According to LDA, L10 FePd has a magnetic moment of 1.6 Bohr magnetons per atom. As measured, FePd (disordered fcc, Fm-3m) has a saturation moment per atom of 1.5 μB (298 K, atomically disordered).